First-principles data

PBEsol on HSE06 geometries gives silver replacing silicon in beta-silicon carbide (3C polytype, charge +1, spin 1, about C3v symmetry, nucleus: C with 3 Si at 1.88 Å and 1 Ag at 2.13 Å, 3.45 Å from the atom with the most spin) an isotropic HFCC for ¹³C of -0.05 MHz, a ¹³C anisotropic hyperfine parameter b (A∥ = a + 2b) of -0.51 MHz and a net unpaired spin inside the atomic Voronoi polyhedron of 0.040 electrons.